r2SCAN+U predicts that MnCu$_{4}$Te$_{4}$ [I$\bar{4}$2m, tetragonal] has a bulk modulus of 56 GPa.
r2SCAN+rVV10 gives the (11$\bar{2}$0) facet of silver(I) cyanide (AgCN) [R3m, rhombohedral] a surface energy of 0.18 J/m2.
r²SCAN gives TlYSe4 [P4/nbm] a density of 6.22 g/cm³, an energy above competing phases of 20 meV/atom and a cohesive energy of 3.78 eV/atom.
anisotropic Eliashberg theory in PBEsol gives skutterudite-type nickel triphosphide a superconducting temperature by anisotropic Eliashberg theory of 1.7 K.
r2SCAN with independent particles and HSE06's gap, at 589 nm predicts that MoNa$_{3}$O$_{3}$F$_{3}$ [R3, rhombohedral] has a birefringence at 589 nm, if that lies below the direct gap of 0.203 and a refractive index at 589 nm, if that lies below the direct gap of 1.72.
r²SCAN predicts that Ga$_{3}$Ba$_{3}$Si [Imm2, orthorhombic] (remark: the magnetic order is undecided) has a net moment of 0.05 μB/atom.
Boltzmann equation in r2SCAN, with Ge's mass set to 28.1 predicts that Cr$_{4}$GeS$_{8}$ [F$\bar{4}$3m, cubic] (temperature: 300, mass of: Ge, mass: 28.1) (remark: without scattering by spins) has a lattice thermal conductivity along b at 300 K by the Boltzmann equation in r2SCAN, with one element's mass changed of 12.71 W/(m K) and a lattice thermal conductivity along c at 300 K by the Boltzmann equation in r2SCAN, with one element's mass changed of 12.71 W/(m K).
ensemble Monte Carlo (on r2SCAN's valleys corrected by HSE06) gives InSiS$_{3}$ [P$\bar{3}$1m, trigonal] a fall of the electrons' velocity between the field of its maximum and twice that field of 33 %, a maximum drift velocity of electrons of 1.25 10⁷ cm/s, a field at which electrons reach 90% of their maximum velocity of 54 kV/cm, an electron mobility along the field by Monte Carlo of 260 cm²/(V s), a field at the electrons' peak velocity of 72 kV/cm and a mean energy of electrons at 100 kV/cm of 0.302 eV.
HSE06 predicts that AlAuO$_{2}$ [R$\bar{3}$m, rhombohedral] has a calculated band gap of 1.83 eV.
r2SCAN+rVV10 gives the (1 1 0) facet of tetragonal thallium indium selenide [I4/mcm, tetragonal] (remark: may be polar) a surface energy of 0.72 J/m2.
r²SCAN predicts that Zn$_{9}$Ni$_{3}$Zr [C2/m, monoclinic] has a net moment of 0.00 μB/atom.
r2SCAN+rVV10 predicts that SnTiO$_{4}$ [Cmm2, orthorhombic] has a net moment of 0.00 μB/atom.
HSE06 gives Cu2InBSe4 [I-4] a volume of 20.8 Å³/atom.
r2SCAN+U gives GeV$_{3}$O$_{9}$ [P4/ncc, tetragonal] a bulk modulus of 19 GPa.
HSE06 gives Rb$_{3}$SiS$_{3}$ [C2/m, monoclinic] a net moment of 0.00 μB/atom.
r2SCAN+rVV10 gives Co2AsTe2 [P63/mmc] a plasma frequency along a of 4.16 eV, a plasma frequency along b of 4.16 eV, a plasma frequency along c of 2.35 eV and a highest plasma frequency of any direction of 4.16 eV.
GGA-PBEsol gives the (11$\bar{2}$2) facet of Be$_{2}$Hf [P6/mmm, hexagonal] a surface energy of 2.37 J/m2.
GGA-PBEsol predicts that Al$_{3}$Zr$_{3}$C [Fd$\bar{3}$m, cubic] has a phonon-limited resistivity at 300 K of 144.8 μΩ cm.
r²SCAN predicts that Pt$_{4}$B [P4/nmm, tetragonal] has a net moment of 0.00 μB/atom.
HSE06 gives KLaI4 [P2/m] a calculated band gap of 3.59 eV.
r2SCAN+rVV10 predicts that GaNdTe$_{2}$ [R$\bar{3}$m, rhombohedral] has a volume of 32.3 Å³/atom.
an independent-particle absorption spectrum (r2SCAN, shifted to HSE06's gap) predicts that IrBa$_{3}$O$_{6}$ [C2/m, monoclinic] (remark: by direct transitions alone, 0.38 eV above the indirect gap) has a photon energy at which absorption reaches 1 per μm of 2.33 eV.
r²SCAN gives trithorium tetranitride (Th$_{3}$N$_{4}$) [R$\bar{3}$m, rhombohedral] a bulk modulus of 155 GPa.
GGA-PBEsol gives AlB2-type scandium diboride a logarithmic mean energy of the phonons that couple of 54.5 meV and a product of λ and the phonons' mean square energy of 1128 meV².
r²SCAN predicts that CdMg$_{2}$SeS$_{2}$ [Cmc2$_{1}$, orthorhombic] has a lattice thermal conductivity in its best direction at 300 K by the Boltzmann equation in r2SCAN of 8.08 W/(m K).
GGA-PBEsol gives SnSc$_{2}$P [R$\bar{3}$m, rhombohedral] a phonon-limited resistivity at 300 K of 32.3 μΩ cm.
r²SCAN gives the (0 0 1) facet of RuSr$_{3}$O$_{6}$ [P2$_{1}$/c, monoclinic] a surface energy of 0.83 J/m2.
r²SCAN predicts that Pd$_{3}$Se$_{2}$ [R32, rhombohedral] has a product of λ and the phonons' mean square energy in r2SCAN, with any correction for spin-orbit coupling of 75 meV² and a logarithmic mean energy of the phonons that couple in r2SCAN, with any correction for spin-orbit coupling of 14.4 meV.
r²SCAN predicts that CaHo2ZrN4 [I-4m2] has an energy of formation of -1.81 eV/atom.
r²SCAN gives Ti8ON3 [P2/m] a net moment of 0.00 μB/atom.
r2SCAN+rVV10 predicts that the (0 1 0) facet of SiSeS [Ima2, orthorhombic] has a surface energy of 0.11 J/m2.
Meep, on r2SCAN gives Nb$_{2}$TiC$_{3}$ [C2/m, monoclinic] a wire-grid extinction ratio at 365 nm of 50.3 dB and a wire-grid transmittance at 365 nm of 60 %.